Computed values

AuSc3O6 (P-1) by hybrid DFT (HSE06) → calculated least direct gap 3.62 eV
MgSeO4 (magnesium selenate) (Cmcm, no. 63) by hybrid DFT (HSE06) → calculated least direct gap 5.48 eV, calculated band gap with spin-orbit coupling 5.36 eV
Ba2SrTeO6 (C2/m) by hybrid DFT (HSE06) → calculated least direct gap 5.35 eV, calculated band gap with spin-orbit coupling 5.28 eV
SrYF5 (C2/c) by hybrid DFT (HSE06) → calculated least direct gap 9.54 eV